Compound & Symmetry & System & Method & Ionization potential [eV] \\
\hline
ordered Cd0.2Zn0.8S(11-20) surface & R3m & 5.8 Å film & PBEsol & 6.11 \\
CdI2-type HfSe2 & - & atomically thin sheet, 3 layers & LDA & 5.55 \\
ordered Mg0.5Cd0.5S0.5Se0.5(11-20) surface & P3m1 & 6.3 Å film & HSE06@PBE & 6.79 \\
BN & F-43m & (110) surface, 9.0 Å film & PBEsol & 6.69 \\
In6As3SbP2 & P31m & (10-10) surface, 12.9 Å film & PBEsol & 5.00 \\
WHfO4(100) surface & P2_1 & 9.8 Å film & LAK & 4.71 \\
ordered GaP0.25As0.5Sb0.25(010) surface & Cm & 4.1 Å film & r2SCAN & 5.46 \\
PbBr2 & - & sheet & PBEsol & 7.20 \\